At the LDA level, monoclinic Y$_3$Sc$_5$O$_4$ [C2] (remark: doubtful: it includes the strain energy of another functional's geometry) shows an enthalpy of mixing ΔH$_{mix}$ from the I41/amd end members Sc$_2$O and Y$_2$O of 47.52 meV/atom.